Simulation summary

Compound	Space group	Method	Remark	ΔH_mix relative to PtS (P42/mmc) and PtSe (P42/mmc) [meV per atom]
Pt4SeS3	I-42m	HISS	-	17.08
ordered PtSe0.75S0.25	I-42m	PBEsol	doubtful: the cell and its end members may not have kept one structure	14.89